DFT results

compound; space group; method; field gradient Vzz (S) [×10²¹ V/m²]; field gradient's asymmetry (S); quadrupole coupling size (S) [MHz]; highest NQR line (S) [MHz]; field gradient Vzz (Cl) [×10²¹ V/m²]; field gradient's asymmetry (Cl)
Br6ClSV3; Cm; r2SCAN+U+rVV10; -1.18; 0.98; 1.97; 1.13; -2.98; 0.24